Computed values

crystal; method; remark; E_act vs. separately adsorbed reactants [eV]
reaction Ru(Cp)* + O* → Ru(cyclo[CCHCHCHCH])* + OH* on Ru(10-11); RPBE//rev-vdW-DF2; -; 1.94
Langmuir–Hinshelwood step N(CH3)2* + NH3* → HN(CH3)2* + NH2* on Mo(110); optB88-vdW//rev-vdW-DF2; the same calculation in rev-vdW-DF2 missed its lab check; 0.78